Relaxed structures from a DFT study of Cd on Zn's site at the perfect screw dislocation in ZnTe (F-43m)

They can include metastable forms and reference structures, such as a clean host or a free molecule. Learned potentials proposed many of the starting structures, and made any amorphous part.

The defect in the dipole's cell (CdTe288Zn287, charge -1, net moment 1 μB), relaxed in r2SCAN:
576
Lattice="22.9788 -21.1906 2.1604 22.2197 21.1906 -2.162 0 0 17.2967" pbc="T T T"
Zn 32.437 11.057 -0.987
Te 14.876 10.115 -0.919
Te 17.374 13.623 -0.773
Zn 29.938 7.55 -0.689
Te 29.93 10.199 -0.745
Zn 17.384 10.978 -0.733
Zn 27.393 14.587 -0.655
Te 19.935 6.577 -0.557
Te 22.411 10.133 -0.602
Zn 24.906 11.037 -0.607
Te 24.896 13.689 -0.584
Zn 19.867 14.515 -0.613
Te 27.446 6.654 -0.518
Zn 22.427 7.483 -0.499
Te 19.846 17.161 -0.494
Zn 22.326 18.074 -0.416
Zn 19.972 3.928 -0.345
Zn 27.486 4.007 -0.293
Te 25.006 3.093 -0.241
Te 22.232 20.717 -0.133
Te 22.652 -0.467 0.094
Zn 17.667 0.381 0.077
Zn 25.124 0.456 0.114
Te 15.218 -0.548 0.169
Te 30.129 -0.406 0.276
Zn 32.592 0.533 0.327
Te 6.105 3.154 0.334
Zn 22.715 -3.11 0.351
Te 27.738 -3.945 0.45
Zn 38.762 3.895 0.507
Zn 15.232 -3.166 0.57
Zn 30.24 -3.052 0.569
Zn 8.554 4.104 0.633
Te 32.808 -7.476 0.835
Te 36.269 3.068 0.819
Te 8.591 6.727 0.758
Te 35.298 -3.936 0.884
Zn 12.74 -6.664 0.979
Zn 35.312 -6.585 1.029
Te 12.741 -4.031 0.981
Te 11.106 10.159 1.005
Zn 11.123 7.509 1.12
Zn 33.703 7.51 1.059
Te 33.703 10.161 1.135
Zn 13.615 11.028 1.202
Te 10.217 -7.482 1.268
Zn 37.808 -3.154 1.422
Te 13.693 2.954 1.419
Te 16.159 6.549 1.438
Zn 28.67 11.075 1.437
Zn 16.112 14.495 1.375
Zn 7.66 -3.083 1.546
Te 31.201 6.679 1.46
Te 18.647 10.095 1.452
Te 28.667 13.729 1.482
Zn 16.179 3.883 1.647
Zn 18.659 7.444 1.574
Zn 26.186 7.525 1.639
Te 26.172 10.176 1.552
Zn 21.143 10.995 1.551
Te 21.134 13.645 1.551
Zn 23.626 14.55 1.588
Te 5.149 -3.947 1.658
Zn 31.225 4.037 1.677
Te 23.695 6.618 1.68
Te 23.599 17.2 1.725
Te 37.818 -0.548 1.825
Te 21.256 3.054 1.858
Te 28.747 3.123 1.89
Zn 23.738 3.971 1.891
Te 7.425 -0.411 1.962
Zn 40.252 0.376 2.033
Zn 2.468 0.464 2.057
Zn 13.825 0.321 2.228
Zn 21.392 0.418 2.224
Te 18.927 -0.506 2.266
Te 26.387 -0.427 2.317
Te 21.606 -18.143 2.449
Zn 24.075 -17.213 2.44
Zn 28.862 0.496 2.376
Zn 9.69 0.697 2.439
Te 23.98 -3.983 2.536
Zn 18.971 -3.149 2.548
Zn 4.833 4.038 2.51
Te 24.055 -14.568 2.632
Zn 26.468 -3.07 2.579
Te 40.077 2.997 2.588
Zn 19.032 -13.743 2.717
Zn 26.537 -13.648 2.692
Te 26.54 -11.003 2.749
Zn 21.517 -10.188 2.727
Te 21.513 -7.54 2.699
Zn 24.002 -6.629 2.681
Te 16.493 -4.06 2.724
Te 34.037 -0.347 2.679
Te 19.027 -11.093 2.809
Te 29.035 -7.452 2.799
Zn 16.499 -6.7 2.835
Te 31.531 -3.92 2.779
Te 9.868 3.259 2.825
Te 16.543 -14.635 2.862
Zn 29.033 -10.095 2.876
Zn 14.001 -10.207 3.049
Zn 31.544 -6.569 2.955
Zn 34.034 -2.985 2.98
Te 13.999 -7.561 3.106
Zn 34.953 3.998 3.136
Te 36.575 -7.514 3.238
Zn 11.5 -3.083 3.175
Te 34.975 6.634 3.176
Te 12.39 6.592 3.34
Zn 32.438 11.056 3.339
Te 11.644 -0.489 3.45
Te 14.876 10.114 3.404
Zn 8.956 -6.575 3.475
Zn 12.443 3.939 3.465
Te 39.083 -4.061 3.598
Te 8.969 -3.915 3.638
Zn 14.903 7.461 3.554
Zn 29.939 7.551 3.637
Te 29.93 10.2 3.58
Zn 17.385 10.972 3.593
Te 17.378 13.615 3.554
Te 22.412 10.133 3.722
Zn 24.906 11.037 3.717
Te 24.897 13.689 3.739
Zn 19.87 14.511 3.712
Zn 27.393 14.587 3.67
Zn 41.56 -3.155 3.839
Te 32.49 3.141 3.845
Te 19.935 6.577 3.766
Te 27.446 6.655 3.807
Zn 22.427 7.483 3.824
Te 19.85 17.156 3.832
Zn 3.866 -3.081 3.858
Zn 36.403 0.414 3.936
Te 17.489 3.009 3.878
Zn 22.329 18.072 3.909
Zn 19.972 3.928 3.979
Zn 27.487 4.009 4.03
Te 25.006 3.094 4.083
Te 41.513 -0.519 4.16
Te 3.73 -0.433 4.181
Zn 43.964 0.415 4.228
Zn 6.165 0.538 4.179
Te 22.244 20.714 4.198
Te 22.652 -0.466 4.419
Zn 17.666 0.381 4.401
Zn 25.124 0.457 4.439
Te 15.218 -0.548 4.493
Te 25.349 -18.091 4.578
Te 30.147 -0.401 4.592
Zn 20.326 -17.266 4.655
Te 20.233 -4.025 4.722
Zn 22.715 -3.109 4.676
Zn 32.613 0.536 4.657
Te 6.104 3.154 4.658
Zn 22.785 -13.702 4.809
Te 27.743 -3.942 4.773
Zn 38.744 3.859 4.817
Te 20.302 -14.617 4.852
Te 27.808 -14.513 4.855
Te 22.782 -11.054 4.884
Zn 25.271 -10.141 4.904
Te 25.269 -7.495 4.857
Zn 20.25 -6.671 4.86
Zn 27.763 -6.586 4.934
Zn 15.232 -3.166 4.895
Zn 30.245 -3.048 4.892
Zn 17.764 -10.221 4.991
Te 17.762 -7.575 4.986
Zn 8.554 4.104 4.957
Zn 15.277 -13.748 5.071
Zn 30.293 -13.603 5.056
Te 30.302 -10.966 5.063
Te 36.274 2.938 5.092
Te 8.591 6.727 5.082
Te 15.264 -11.096 5.178
Te 32.808 -7.476 5.158
Te 35.301 -3.945 5.213
Zn 32.819 -10.124 5.284
Zn 12.74 -6.664 5.304
Te 12.74 -4.031 5.305
Te 11.106 10.159 5.328
Zn 35.313 -6.591 5.354
Zn 11.123 7.509 5.444
Zn 33.701 7.515 5.394
Te 33.702 10.164 5.463
Zn 13.615 11.025 5.526
Te 10.217 -7.482 5.593
Zn 37.808 -3.156 5.73
Te 13.693 2.953 5.743
Zn 16.111 14.5 5.693
Te 16.159 6.548 5.761
Te 31.2 6.681 5.787
Te 18.648 10.091 5.777
Zn 28.67 11.075 5.762
Te 28.667 13.729 5.807
Zn 7.66 -3.083 5.87
Zn 18.66 7.44 5.899
Te 26.172 10.176 5.876
Zn 21.144 10.992 5.875
Te 21.136 13.642 5.876
Zn 23.628 14.548 5.913
Te 5.15 -3.946 5.982
Zn 16.179 3.883 5.971
Zn 31.222 4.038 6.005
Te 23.695 6.619 6.004
Zn 26.186 7.525 5.964
Te 23.602 17.198 6.05
Te 37.781 -0.543 6.059
Te 21.256 3.055 6.183
Te 28.746 3.123 6.214
Zn 23.737 3.971 6.215
Te 7.426 -0.411 6.285
Zn 40.224 0.373 6.342
Zn 2.476 0.464 6.384
Zn 21.39 0.419 6.548
Te 18.926 -0.506 6.59
Te 26.395 -0.427 6.638
Zn 13.825 0.321 6.552
Zn 28.874 0.495 6.692
Te 21.612 -18.142 6.776
Zn 24.08 -17.211 6.767
Zn 9.69 0.697 6.762
Zn 4.835 4.038 6.835
Te 23.981 -3.984 6.859
Zn 18.97 -3.149 6.872
Zn 26.47 -3.07 6.901
Te 40.066 2.992 6.91
Te 24.057 -14.567 6.958
Zn 19.021 -13.757 7.041
Zn 26.539 -13.647 7.017
Te 21.512 -7.543 7.023
Zn 24.001 -6.63 7.005
Te 16.493 -4.06 7.048
Te 34.034 -0.357 7.003
Te 19.023 -11.103 7.133
Te 26.54 -11.003 7.074
Zn 21.513 -10.192 7.051
Te 29.035 -7.453 7.123
Te 31.531 -3.922 7.103
Te 9.868 3.259 7.149
Te 16.532 -14.663 7.185
Zn 29.034 -10.096 7.201
Zn 16.499 -6.7 7.16
Zn 31.543 -6.571 7.279
Zn 34.035 -2.992 7.305
Zn 14.001 -10.206 7.376
Te 13.999 -7.561 7.431
Zn 34.968 3.958 7.429
Zn 11.5 -3.083 7.499
Te 34.977 6.604 7.491
Te 36.576 -7.517 7.563
Te 12.39 6.591 7.664
Te 14.876 10.112 7.728
Zn 32.437 11.057 7.666
Zn 8.956 -6.576 7.8
Te 11.645 -0.49 7.774
Zn 12.443 3.938 7.789
Te 39.08 -4.055 7.91
Zn 14.903 7.459 7.879
Te 29.929 10.199 7.905
Zn 17.385 10.97 7.915
Te 17.379 13.613 7.872
Te 8.969 -3.916 7.962
Zn 29.937 7.55 7.963
Te 22.411 10.133 8.048
Zn 24.906 11.036 8.042
Zn 19.87 14.511 8.034
Zn 27.393 14.587 7.995
Te 19.934 6.577 8.092
Te 27.445 6.655 8.131
Zn 22.427 7.483 8.149
Te 24.896 13.688 8.065
Zn 41.559 -3.155 8.159
Zn 3.868 -3.082 8.183
Zn 36.412 0.41 8.206
Te 17.489 3.009 8.203
Te 32.493 3.134 8.167
Te 19.851 17.156 8.153
Zn 22.33 18.071 8.232
Zn 19.972 3.928 8.304
Te 25.005 3.093 8.406
Zn 27.485 4.008 8.353
Te 41.5 -0.519 8.469
Te 3.735 -0.434 8.507
Zn 43.955 0.413 8.546
Zn 6.17 0.538 8.504
Te 22.242 20.714 8.515
Te 22.651 -0.467 8.741
Zn 17.666 0.381 8.726
Te 15.218 -0.548 8.817
Zn 25.123 0.456 8.757
Te 25.351 -18.092 8.904
Te 30.146 -0.404 8.916
Zn 20.318 -17.273 8.978
Te 20.232 -4.027 9.045
Zn 22.714 -3.111 8.998
Zn 32.612 0.531 8.972
Te 6.105 3.154 8.983
Zn 22.781 -13.705 9.133
Te 27.742 -3.944 9.097
Zn 38.738 3.857 9.142
Te 20.298 -14.622 9.176
Te 27.808 -14.514 9.18
Te 22.78 -11.056 9.208
Zn 25.269 -10.143 9.228
Te 25.267 -7.497 9.181
Zn 20.249 -6.673 9.184
Zn 15.231 -3.167 9.219
Zn 30.244 -3.051 9.214
Zn 17.761 -10.226 9.314
Te 17.761 -7.578 9.31
Zn 27.761 -6.588 9.258
Zn 8.555 4.103 9.281
Zn 15.273 -13.759 9.392
Zn 30.294 -13.604 9.38
Te 30.302 -10.967 9.387
Te 36.275 2.927 9.413
Te 8.591 6.725 9.406
Te 15.263 -11.104 9.501
Te 32.807 -7.478 9.483
Te 35.301 -3.952 9.537
Zn 32.819 -10.126 9.608
Zn 12.739 -6.664 9.629
Te 12.74 -4.031 9.63
Zn 35.313 -6.597 9.678
Zn 33.704 7.5 9.709
Te 11.106 10.156 9.652
Zn 11.123 7.507 9.769
Te 33.703 10.153 9.784
Zn 13.615 11.021 9.85
Te 10.216 -7.482 9.918
Zn 37.807 -3.159 10.046
Zn 16.112 14.489 10.013
Te 13.693 2.954 10.068
Te 16.159 6.549 10.087
Te 31.2 6.674 10.11
Te 18.646 10.095 10.104
Zn 28.669 11.075 10.086
Te 28.667 13.728 10.132
Zn 7.66 -3.083 10.195
Zn 18.659 7.444 10.224
Te 26.171 10.176 10.201
Zn 21.142 10.994 10.2
Te 21.134 13.644 10.201
Zn 23.626 14.549 10.238
Te 5.15 -3.947 10.308
Te 37.781 -0.544 10.338
Zn 16.179 3.883 10.296
Zn 31.222 4.031 10.325
Te 23.694 6.617 10.329
Zn 26.185 7.524 10.289
Te 23.599 17.2 10.375
Te 21.256 3.054 10.507
Te 28.743 3.121 10.537
Zn 23.738 3.97 10.54
Te 7.426 -0.411 10.612
Zn 40.222 0.371 10.659
Zn 2.476 0.464 10.706
Te 18.927 -0.507 10.914
Zn 13.825 0.322 10.877
Zn 21.392 0.418 10.872
Te 26.385 -0.43 10.96
Zn 28.86 0.493 11.007
Te 21.607 -18.145 11.1
Zn 24.076 -17.214 11.091
Zn 9.69 0.697 11.088
Te 23.978 -3.986 11.182
Zn 18.97 -3.15 11.196
Zn 26.465 -3.073 11.223
Te 40.062 2.989 11.234
Zn 4.833 4.037 11.159
Te 24.054 -14.569 11.281
Zn 26.536 -13.649 11.341
Te 21.51 -7.545 11.347
Zn 23.999 -6.632 11.328
Te 34.022 -0.362 11.323
Zn 19.018 -13.759 11.365
Te 26.538 -11.005 11.398
Zn 21.511 -10.194 11.375
Te 29.033 -7.455 11.447
Te 16.493 -4.062 11.372
Te 31.529 -3.925 11.426
Te 16.53 -14.665 11.509
Te 19.022 -11.105 11.457
Zn 29.032 -10.098 11.525
Zn 16.498 -6.702 11.484
Te 9.869 3.259 11.474
Zn 31.542 -6.574 11.603
Zn 34.034 -3 11.628
Zn 14 -10.211 11.698
Zn 34.968 3.955 11.743
Te 13.999 -7.565 11.754
Zn 11.5 -3.083 11.824
Te 34.975 6.602 11.816
Te 36.576 -7.523 11.886
Te 12.39 6.592 11.989
Zn 32.436 11.056 11.984
Zn 8.955 -6.575 12.124
Te 11.645 -0.49 12.099
Zn 12.443 3.939 12.114
Te 14.876 10.114 12.054
Te 39.085 -4.068 12.22
Zn 14.903 7.461 12.204
Te 29.93 10.197 12.228
Zn 17.383 10.978 12.242
Te 17.373 13.623 12.204
Te 8.969 -3.915 12.287
Zn 29.938 7.548 12.285
Zn 27.392 14.587 12.319
Te 19.934 6.577 12.416
Te 22.411 10.133 12.372
Zn 24.906 11.037 12.367
Te 24.896 13.689 12.389
Zn 19.867 14.513 12.36
Zn 41.559 -3.156 12.48
Zn 3.865 -3.081 12.508
Zn 36.408 0.417 12.475
Te 17.489 3.009 12.527
Te 32.489 3.133 12.492
Te 27.446 6.653 12.455
Zn 22.427 7.483 12.474
Te 19.844 17.159 12.48
Zn 19.972 3.928 12.628
Zn 22.325 18.073 12.557
Te 25.006 3.092 12.732
Zn 27.487 4.006 12.679
Te 41.509 -0.52 12.781
Te 3.731 -0.434 12.832
Zn 6.166 0.538 12.829
Te 22.234 20.715 12.843
Zn 43.961 0.413 12.865
Zn 17.667 0.381 13.05
Te 15.219 -0.548 13.141
Te 22.652 -0.468 13.066
Zn 25.125 0.455 13.085
Te 25.349 -18.092 13.228
Te 30.118 -0.411 13.232
Zn 20.314 -17.275 13.302
Zn 22.714 -3.111 13.323
Zn 32.572 0.529 13.266
Te 6.105 3.154 13.307
Te 20.232 -4.027 13.369
Te 27.734 -3.948 13.42
Te 20.296 -14.624 13.5
Te 27.807 -14.515 13.504
Zn 22.779 -13.707 13.456
Te 22.778 -11.058 13.532
Te 25.264 -7.499 13.505
Zn 20.248 -6.674 13.508
Zn 15.232 -3.167 13.543
Zn 30.235 -3.058 13.535
Zn 38.734 3.857 13.465
Zn 17.76 -10.226 13.638
Zn 25.267 -10.145 13.552
Te 17.76 -7.579 13.634
Zn 27.758 -6.592 13.581
Zn 8.555 4.104 13.606
Zn 15.271 -13.76 13.715
Zn 30.293 -13.606 13.704
Te 30.3 -10.97 13.711
Te 36.271 2.922 13.736
Te 8.591 6.726 13.731
Te 15.262 -11.105 13.825
Te 32.804 -7.484 13.807
Zn 32.818 -10.131 13.932
Te 35.3 -3.963 13.858
Zn 12.739 -6.665 13.951
Zn 35.31 -6.606 14.001
Te 12.741 -4.031 13.953
Zn 33.699 7.513 14.025
Te 11.107 10.159 13.977
Zn 11.123 7.509 14.093
Te 33.702 10.162 14.105
Te 10.216 -7.483 14.24
Zn 13.615 11.027 14.176
Zn 16.107 14.512 14.345
Zn 37.815 -3.185 14.354
Te 13.693 2.954 14.392
Te 16.159 6.549 14.411
Te 31.201 6.674 14.433
Te 18.647 10.095 14.426
Zn 28.67 11.075 14.409
Zn 7.66 -3.083 14.52
Zn 18.659 7.444 14.548
Te 26.172 10.176 14.524
Zn 21.143 10.995 14.524
Te 21.134 13.645 14.525
Te 28.667 13.728 14.455
Te 5.149 -3.947 14.632
Te 37.8 -0.576 14.571
Zn 16.18 3.883 14.62
Zn 26.186 7.524 14.612
Zn 23.626 14.549 14.562
Zn 31.224 4.03 14.653
Te 23.695 6.618 14.653
Te 23.598 17.2 14.698
Te 21.256 3.054 14.831
Te 7.425 -0.411 14.936
Te 28.745 3.121 14.864
Zn 23.738 3.971 14.864
Zn 40.221 0.369 14.965
Zn 2.469 0.463 15.032
Te 18.927 -0.506 15.238
Zn 13.825 0.321 15.2
Zn 21.392 0.418 15.196
Te 26.389 -0.429 15.288
Zn 28.867 0.494 15.343
Te 21.605 -18.145 15.424
Zn 24.074 -17.214 15.415
Zn 9.69 0.697 15.413
Te 23.978 -3.986 15.507
Zn 18.971 -3.149 15.52
Zn 4.833 4.038 15.483
Te 24.053 -14.57 15.605
Zn 26.467 -3.072 15.55
Te 33.903 -0.396 15.591
Te 40.052 2.988 15.561
Zn 19.017 -13.759 15.689
Zn 26.536 -13.651 15.665
Te 26.536 -11.007 15.722
Zn 21.511 -10.194 15.7
Te 21.51 -7.545 15.672
Zn 23.999 -6.632 15.653
Te 16.493 -4.06 15.696
Te 31.508 -3.943 15.75
Te 16.529 -14.665 15.833
Te 19.022 -11.105 15.781
Zn 29.029 -10.103 15.849
Te 29.026 -7.462 15.771
Zn 16.499 -6.7 15.807
Te 9.869 3.259 15.798
Zn 31.534 -6.588 15.928
Zn 34.007 -3.023 15.936
Zn 14.001 -10.207 16.02
Te 13.999 -7.562 16.078
Zn 11.5 -3.083 16.147
Zn 34.964 3.983 16.068
Te 34.974 6.625 16.131
Te 36.575 -7.516 16.214
Te 12.39 6.593 16.313
Zn 8.956 -6.576 16.447
Te 11.645 -0.49 16.422
Zn 12.443 3.939 16.437
Zn 14.903 7.462 16.528
Te 39.07 -4.04 16.565
Te 8.969 -3.916 16.61
Zn 41.554 -3.151 16.808
Zn 3.865 -3.081 16.831
Te 32.499 3.134 16.818
Cd 36.378 0.444 16.854
Te 17.49 3.009 16.851
Te 41.483 -0.514 17.112
Te 3.73 -0.433 17.155
Zn 43.943 0.413 17.191
Zn 6.166 0.538 17.153
Te 25.349 -18.092 17.551
Zn 20.308 -17.277 17.626
Te 20.233 -4.026 17.693
Te 20.297 -14.624 17.824
Te 27.808 -14.514 17.828
Zn 22.78 -13.707 17.78
Te 25.266 -7.497 17.83
Zn 20.25 -6.672 17.832
Te 22.779 -11.058 17.856
Zn 25.268 -10.144 17.876
Zn 27.759 -6.589 17.907
Zn 15.274 -13.752 18.037
Zn 30.293 -13.604 18.028
Te 30.302 -10.967 18.036
Zn 17.762 -10.222 17.961
Te 17.761 -7.575 17.957
Te 15.264 -11.098 18.148
Zn 32.82 -10.124 18.257
